DFT results

When In6P4SbAs (C222) is calculated with evGW0@r2SCAN, the computed electronic band gap is 0.67 eV.